Calculated properties

r2SCAN gives a (101̄0)-oriented GaFe₃Zr₃Ge₂ surface in P6̄2m (terminated by Zr over Ge) a perpendicular relaxation of the outermost zirconium atoms away from the slab's central plane of -0.18 Å.
r2SCAN gives a (110)-oriented TaTi₄C₄ surface in I4/m (terminated by half a plane of Ta over TiC) a perpendicular relaxation of the outermost tantalum atoms away from the slab's central plane of -0.19 Å.
r2SCAN gives the (110) surface of Sc2TiRh5B2 in P4/mbm (ending in half a plane of Ti over ScRh2) a perpendicular relaxation of the outermost titanium atoms away from the slab's central plane of -0.14 Å.
r2SCAN gives the (331) surface of cubic Rb2TiF6 in Fm-3m (ending in 2 F over RbF) a perpendicular relaxation of the outermost fluorine atoms away from the slab's central plane of -0.09 Å.